Computed values

AM05 run on VRuCo2 [P4/mmm] finished: DOS within ~0.4 eV of EF = 1.064 states/eV per atom
r2SCAN meta-GGA run on FeB-type ZrGe finished: DOS within ~0.4 eV of EF = 0.298 states/eV per atom, highest Γ-point phonon frequency of the simulation cell = 255.1 cm⁻¹
DFT (PBEsol) run on ZrIr2Ga [I4/mmm] finished: DOS within ~0.4 eV of EF = 0.271 states/eV per atom, highest Γ-point phonon frequency of the simulation cell = 273.5 cm⁻¹
rVV10 run on HfW3Se7Te [P3m1] finished: DOS within ~0.4 eV of EF = 0.177 states/eV per atom
HSE06 hybrid DFT run on CaMgRh2N2 [Fmmm] finished: DOS within ~0.4 eV of EF = 0.319 states/eV per atom, highest Γ-point phonon frequency of the simulation cell = 859.0 cm⁻¹, energy relative to the composition-weighted average of CaRhN and MgRhN in their P42/mmc forms = 25.04 meV atom⁻¹
mBEEF run on Ta10ZrV [C2/m] finished: DOS within ~0.4 eV of EF = 1.403 states/eV per atom
r2SCAN+SOC run on ordered W0.75Mo0.25Ta2 [Immm], at a pressure of 4 GPa finished: DOS within ~0.4 eV of EF = 0.921 states/eV per atom
r2SCAN+SOC run on In2Al5As6Bi [R3m] finished: DOS within ~0.4 eV of EF = 0.102 states/eV per atom